First-principles data

Q: What does r2SCAN-D4//ωB97X-D3(BJ) give for the gas-phase dissociative ionization e⁻ + Si(CH2Ph)F3 → SiF3⁺ + CH2Ph + 2 e⁻ (remark: not checked against measurements)?
A: The thermochemical onset at 0 K is 12.65 eV.

Q: What does PBEsol on rescaled r2SCAN geometries give for the F-H pair (F on Cu's site and interstitial H) in Cu in Fm-3m (108-site supercell, 2.09 Å apart, sharing no host neighbours, H beside 3 Cu) (remark: not checked against measurements)?
A: The E_b (positive if bound) is 0.029 eV.